First-principles data

## Ti4CrTc5 in P4/mmm
r²SCAN results
optical reflectivity R at 450 nm: 57 %
optical reflectivity R at 550 nm: 54 %
optical reflectivity R at 633 nm: 57 %
optical reflectivity R at 650 nm: 58 %